First-principles data

NbPdPt (No. 44); r2SCAN; quadrupole coupling size (Pd): 64.2 MHz; highest NQR line (Pd): 18.7 MHz
ZrTaGaC (No. 187); r2SCAN; quadrupole coupling size (Ta): 287 MHz; highest NQR line (Ta): 61.6 MHz; field gradient Vzz (C): 0.06 ×10²¹ V/m²; field gradient's asymmetry (C): 0.00
ordered Ba0.5Ca0.5LaSe2 (No. 10); r²SCAN+rVV10; quadrupole coupling size (Ca): 0.255 MHz; highest NQR line (Ca): 0.052 MHz
ScPd2ZnGa2 (No. 164); r2SCAN; quadrupole coupling size (Pd): 88.7 MHz; highest NQR line (Pd): 26.6 MHz; field gradient Vzz (Zn): -0.57 ×10²¹ V/m²; field gradient's asymmetry (Zn): 0.00; quadrupole coupling size (Zn): 1.68 MHz; highest NQR line (Zn): 0.505 MHz
CaLa2SiN (No. 123); r2SCAN; quadrupole coupling size (N): 1.05 MHz; highest NQR line (N): 0.786 MHz
SrAu8Al4 (No. 139); r2SCAN; quadrupole coupling size (Al): 3.13 MHz; highest NQR line (Al): 0.842 MHz
Na2Cu(SeO4)2 (No. 2); r²SCAN+U; quadrupole coupling size (Cu): 58.7 MHz; highest NQR line (Cu): 29.4 MHz; field gradient Vzz (Se): -5.55 ×10²¹ V/m²; field gradient's asymmetry (Se): 0.77
Bi2ScRhO6 (No. 14); r2SCAN; quadrupole coupling size (Sc): 5.14 MHz; highest NQR line (Sc): 0.998 MHz; field gradient Vzz (Rh): 1.37 ×10²¹ V/m²; field gradient's asymmetry (Rh): 0.44
Mn2Pd2Au (C2/m); r2SCAN; quadrupole coupling size (Pd): 28.2 MHz; highest NQR line (Pd): 8.25 MHz
SrMgInAl2 (Imm2); r2SCAN; quadrupole coupling size (Mg): 5.20 MHz; highest NQR line (Mg): 1.51 MHz; field gradient Vzz (In): -3.95 ×10²¹ V/m²; field gradient's asymmetry (In): 0.83; quadrupole coupling size (In): 73.7 MHz; highest NQR line (In): 11.6 MHz
Re3Tc (No. 194); r2SCAN; quadrupole coupling size (Tc): 7.50 MHz; highest NQR line (Tc): 1.25 MHz
NaIn(SeO4)2 (No. 12); r2SCAN; quadrupole coupling size (In): 48.8 MHz; highest NQR line (In): 8.13 MHz; field gradient Vzz (Se): -6.29 ×10²¹ V/m²; field gradient's asymmetry (Se): 0.27